First-principles data

| compound | space group | method | avg. distance from Mg to its 6 NNs [Å] |
|---|---|---|---|
| Mg6SSe5 | C2/m | r2SCAN meta-GGA | 2.715 |